DFT results

| Compound | Method | Remark | Energy per atom referenced to the Cmcm structure [meV/atom] |
|---|---|---|---|
| rocksalt thallium iodide | PET-OMAD-S (machine-learned potential) | doubtful: it includes the strain energy of another functional's geometry | 3.40 |